Within r²SCAN+rVV10, K3TlNp2Se6 in C2/m, no. 12 is found to have a maximum integrated spin magnetization within an atomic sphere of 3.02 μ_B.